DFT results

At the r2SCAN level, Ti₂Fe₂Ir₂GaAl (P-4m2, tetragonal) shows a Ti 3d orbital occupancy per atom of 2.9, a VBM-referenced center of mass of the occupied Ti 3d partial DOS of -2.91 eV, a Fe 3d orbital occupancy per atom of 7.0, a VBM-referenced center of mass of the occupied Fe 3d partial DOS of -1.66 eV, an Ir 5d orbital occupancy per atom of 8.0 and a VBM-referenced center of mass of the occupied Ir 5d partial DOS of -3.88 eV.